| Compound | Case | Functional | Remark | log_10 of the 25 °C dilute-gas permeability through that cell, expressed in mol s⁻¹ m⁻¹ Pa⁻¹ | log_10 of the 200 °C dilute-gas permeability through that cell, expressed in mol s⁻¹ m⁻¹ Pa⁻¹ | log_10 of the 400 °C dilute-gas permeability through that cell, expressed in mol s⁻¹ m⁻¹ Pa⁻¹ | log_10 of the 900 °C dilute-gas permeability through that cell, expressed in mol s⁻¹ m⁻¹ Pa⁻¹ |
|---|---|---|---|---|---|---|---|
| amorphous SiO2 of ordinary density, built by bond switching | one He atom, at one cell's bottleneck, in a ring of 11 Si and 11 O atoms, centred 2.53 Å from the nearest atom of the undisturbed glass, closest contact He to O 2.57 Å | transition-state theory on r2SCAN+rVV10 | this method missed its lab check on average over such films; the glass is a bond-switching model; uncertain by an order of magnitude or more; this model of silica is too open, and so too permeable | -13.4 | -13.1 | -12.9 | -12.7 |